Simulation summary

r2SCAN on r2SCAN+rVV10 geometries gives a surface Hf atom (bonded to 5 O, and to O of the adsorbate; 0.8 Å below the adsorbate-free surface's top heavy atom) beside adsorbed atomic O on bare monoclinic HfO2(001) (coverage 0.95 per nm²) (remark: the surface is metastable, as it has a lower form) a Hf Bader charge (ground state) of 2.64 e and a net Bader charge of the core-ionized hafnium atom, core-hole charge included of 2.76 e.